formula & symmetry & system & method & remark & result \\
\hline
gas-phase reaction PtCl2(PMe3)2 → PtCl2(PMe3) + PMe3 & - & - & CCSD(T)//PBE0-D3(BJ) & not checked against measurements & bond dissociation enthalpy at 298 K 205.9 kJ mol⁻¹ \\
trigonal YOF & - & Y-site Mo & HSE & - & photoluminescence linewidth at 300 K for recombination of a conduction-band electron with the defect in charge state +2 0.83 eV \\
indium zinc oxide (amorphous, 1 In per 2 Zn) & - & O atom (bonded to 2 In and 2 Zn; 3.58 Å from the defect) at an O vacancy holding one H (charge +1; as H on metal; the missing O was bonded to 2 In and 2 Zn; nearest metals Zn at 1.9 Å, In at 2.1 Å, In at 2.3 Å, Zn at 2.9 Å and Zn at 3.5 Å) & r²SCAN & not checked against measurements; a learned potential made the glass; without the cell's charged background, about 0.2 eV higher per unit of positive charge; with the core hole its sign may differ & initial-state O 1s core-level binding energy shift relative to the O average in the defect-free film 0.19 eV; O 1s binding energy shift without final-state effects, relative to the same atom in the absence of the defect 0.04 eV \\
gaseous MoFCl3 & - & name: trichlorofluoromolybdenum & r2SCAN-D4//ωB97X-D3(BJ) & not checked against measurements & vertical ionization energy 8.87 eV; adiabatic IE 8.74 eV; VEA 1.39 eV; EA_ad 2.40 eV; negative-ion vertical detachment energy 3.25 eV \\
one Co atom on free-standing monolayer 1H-MoTe2 with one Te vacancy in the upper face & - & at the transition state for passing through & r2SCAN+rVV10 & - & out-of-plane position relative to the sheet centre plane -2.89 angstrom; Bader partial charge of cobalt 0.40 e; Hirshfeld moment on Co 1.86 Bohr magnetons; total magnetic moment 3 Bohr magnetons; closest Co–Te distance 2.43 angstrom; energy cost of deforming the sheet 0.36 eV \\
wurtzite Zn0.67Mg0.33O with Li on 4.17% of the cation sites and compensating vacancies on 2.08% of the O sites & - & stress-free, one quasi-random Zn30Mg16Li2O47 cell, single domain & LDA & not checked against measurements & stiffness coefficient C11 197 GPa; stiffness coefficient C12 118 GPa; stiffness coefficient C13 105 GPa; stiffness coefficient C33 183 GPa; stiffness coefficient C44 40 GPa \\
amorphous InGaZnO4 of low density (4.75 g/cm³) & - & Zn atom (bonded to 4 O; 3.69 Å from the defect) at an O vacancy holding two H (charge +2; as one H on metal and a hydroxyl; the missing O was bonded to 1 In and 3 Zn; nearest metals Zn at 1.9 Å, In at 1.9 Å, Zn at 2.0 Å, Zn at 3.1 Å and Zn at 3.2 Å) & r²SCAN & not checked against measurements; a learned potential made the glass; without the cell's charged background, about 0.2 eV higher per unit of positive charge; with the core hole its sign may differ & initial-state Zn 1s core-level binding energy shift relative to the Zn average in the defect-free film -0.12 eV; Zn 1s binding energy shift without final-state effects, relative to the same atom in the absence of the defect 0.02 eV \\
AlN in the amorphous state & - & reaction Al-N + HBr → Al-Br + H-N of one molecule with one Al-N bond, at one 1.86 Å bond picked for a low transition state, with the attacked Al bonded to 4 N, and the leaving N to 4 Al at angles of 86°, 107° and 162° to the bond & PBE0-D3(BJ) on r2SCAN+rVV10 geometries & the same calculation in r2SCAN+rVV10 missed its lab check on reaction energies; a learned potential made the glass; other bonds change too; the search is unsure in glasses with a metal; the molecule falls apart with no barrier; the attacked bond doesn't fully break & Δ_rE relative to the infinitely separated molecule and glass, negative if exoergic -0.43 eV \\
bare Ru(0001) & - & tetrakis(ethylmethylamido)hafnium adsorbed on a full inhibitor layer of trimethoxy(propyl)silane (bound by Si(nPr)(OMe)3 → SiC6H15O3* + ½ H2; 1.9 per nm²), 1.57 nm² cell, gas at 10 Pa & transition-state theory on optB88-vdW//r2SCAN+rVV10 & not checked against measurements; with estimated vibrations & log10 of the equilibrium site occupancy (fraction of sites) by the intact molecule at 250 °C, neglecting reactions -6.4 \\
rutile (TiO2) & - & Ta at an interstitial site & DD-RSH-CAM & the guest may have taken a host atom's site; this charge state isn't settled & nearest-neighbour distance d_NN of Ta (neighbour: O), charge +5 1.87 angstrom; nearest-neighbour distance d_NN of Ta (neighbour: O), charge +4 1.87 angstrom; nearest-neighbour distance d_NN of Ta (neighbour: O), charge +3 1.87 angstrom \\
gas-phase dissociative electron attachment e⁻ + Rh(acac)(C2H4)2 → Rh(acac)(C2H4)⁻ + C2H4 & - & acac: acetylacetonato & B2GP-PLYP-D3(BJ)//ωB97X-D3(BJ) & not checked against measurements & thermodynamic energy threshold E_thr at 0 K 1.01 eV \\
CH2C_ads → CH2_ads + C_ads on Ni2Si(100) (δ phase, Ni surface termination, Miller indices for b < a < c) & - & - & optB88-vdW//rev-vdW-DF2 & not checked against measurements & surface reaction energy ΔE, each adsorbate in its own cell 1.16 eV \\
polar orthorhombic HfO2 & Pca21, #29 & H-N pair (H(i)–N(O)), charge 0, at a 3-fold site of O, C1 symmetry & HSE06 at r2SCAN's lattice & - & H···O distance from the defect H atom to the nearest acceptor it points toward 2.092 angstrom; d(N–H) at the defect 1.019 angstrom \\
a free-standing (-101) film of 8 cation layers cut from monoclinic (P21/c) ZrO2 & - & with 3 H2O taken up on each face per 35 Å² cell & LDA on r2SCAN+rVV10 geometries & the same calculation in r2SCAN+rVV10 missed its lab check & surface energy γ (mean of both faces, relative to the crystal and free H2O at 0 K) -0.7 J/m^2; ΔE_ads per H2O vs. the bare slab (exothermic if negative) -1.607 eV \\
scission of surface-bound CH2NH2 into surface-bound CH2 and NH2 on Rh(111) & - & - & harmonic transition-state theory on optB88-vdW//rev-vdW-DF2 & the same calculation in rev-vdW-DF2 missed its lab check on barriers & log10 of the forward rate constant in s⁻¹ at 200 °C -1.6; log10 of the forward rate constant in s⁻¹ at 300 °C 1.0; log10 of the forward rate constant in s⁻¹ at 400 °C 2.9; log10 of the backward rate constant in site⁻¹ s⁻¹ at 300 °C and unit coverages 1.0 \\
alpha-Al2O3 & - & Al-site Pd, charge -3 & r²SCAN & - & mean Bader charge on 3 O atoms at 2.1 Å from the defect centre -1.61 e; mean Bader charge on 6 O atoms at 2.8 Å from the defect centre -1.67 e; Bader atomic charge at a single Al site (distance to defect centre: 2.8 Å) 2.50 e; mean Bader charge on 3 Al atoms at 2.9 Å from the defect centre 2.51 e; mean Bader charge on 2 Al atoms at 3.0 Å from the defect centre 2.51 e; Bader atomic charge at a single Al site (distance to defect centre: 3.3 Å) 2.52 e \\